{"formula": "one nickel atom on an unsupported 1H-phase MoS₂ monolayer with one sulfur vacancy on the upper side", "case": "at the transition state for passing through", "xc": "r²SCAN+rVV10", "out-of-plane position relative to the sheet center plane [Å]": -0.07, "net Bader charge of Ni [e]": 0.14, "Hirshfeld moment on Ni [Bohr magnetons]": 0.00, "net spin moment [Bohr magnetons]": 0, "nearest-neighbour Ni–Mo distance [Å]": 2.19, "nearest-neighbour Ni–S distance [Å]": 2.27}